## Ni2P2S3Te3 (space group Cm), sheet, 1 layer
LDA results
remark: doubtful
workfunction: 4.88 eV

## intermetallic IrNiCuAl$_3$ (110) surface (space group #99), 8.4 Å slab
r²SCAN results
workfunction: 4.87 eV